Simulation summary

| Formula | Symmetry | Functional | Average electron effective mass [m_e] |
|---|---|---|---|
| vacancy-ordered double perovskite rubidium hexachloroplatinate(IV) | Fm$\bar{3}$m | r2SCAN+D3(BJ)-ATM | 0.70 |